- RuIr3 (space group P4/mmm), (110) surface, 5.7 Å thick film: HISS calculated bandgap energy 0.00 eV
- Co5Ni (space group P-62m): MEAM (force field) bulk modulus K 201 GPa
- SiCN2 (space group Pmn21): HSE06 hybrid DFT volume 8.8 Å^3/atom
- TaWV2S8 (space group P3m1), neutral S vacancy (site 6 of 8), 36-atom cell: rev-vdW-DF2 D(E) averaged from about 0.4 eV below to about 0.4 eV above EF 0.484 states/eV per atom, spin polarization ratio near the Fermi energy -3.54 %, total magnetic moment per cell 3.215 μB, maximum site-projected spin moment 0.703 μB
- K2PbMoWO8 (space group R3m): HSE06 hybrid DFT density 5.133 g/cc, avg. NN distance rNN 1.955 Å, unit-cell parameter a 6.097 Å, c-axis length 20.90 Å, avg. distance from Mo to its 4 NNs 1.760 Å, avg. distance from W to its 4 NNs 1.781 Å
- VPdTe4 (space group Cm), nanosheet, thickness 1 layer: r²SCAN+D3(BJ) (remark: doubtful) WF 4.72 eV
- WCu4 (space group Pm), neutral O(i), supercell of 30 atoms: DFT (PBEsol) D(E) averaged from about 0.4 eV below to about 0.4 eV above EF 0.509 states/eV per atom
- CdHg3Zn3Te7 (space group R3m), neutral Zn(Hg) (site 2 of 3), supercell of 42 atoms: HSE06 hybrid DFT calculated largest Eg near the Fermi energy 0.854 eV, calculated energy separation between the highest filled and lowest empty states 0.854 eV
- Ca4Ag2InGa (space group R-3m), Hg substituting for Ga, 1 in 4: r2SCAN meta-GGA D(E) averaged from about 0.4 eV below to about 0.4 eV above EF 0.587 states/eV per atom
- MgAgF4 (space group P21/c), neutral Mg vacancy, 24-atom cell, from the pure elements: r²SCAN+SOC (remark: doubtful: it includes the strain energy of another functional's geometry) defect formation energy 10.32 eV
- Pt9Ag2Au4 (space group P-1): SOGGA (remark: doubtful: it includes the strain energy of another functional's geometry) heat of formation 0.01 eV atom⁻¹
- Na3Sr3Sb2Bi (space group P-62m): r2SCAN meta-GGA volume 32.4 Å^3/atom
- Ga2AlP3 (space group Cc), (010) surface, 17.3 Å thick film: r2SCAN meta-GGA ionization potential 5.65 eV
- V2CrCo (space group P4/mmm), (110) surface, 4.1 Å thick film: PBEsol+DMFT largest local d moment surviving at long times in the paramagnet 0.800 μB, largest instantaneous d-shell moment m_inst 2.253 μB, mass enhancement factor 1.594
- stibnite Sb2S3, W(Sb) (5-fold site), site fraction 1/16: HSE06 hybrid DFT calculated energy separation between the highest filled and lowest empty states 0.774 eV, total magnetic moment per cell 3 μB, maximum site-projected spin moment 2.037 μB
- PtCuZn3 (space group C2/c), (001) surface, 8.7 Å thick film: AM05 (remark: doubtful) D(E) averaged from about 0.2 eV below to about 0.2 eV above EF 0.352 states/eV per atom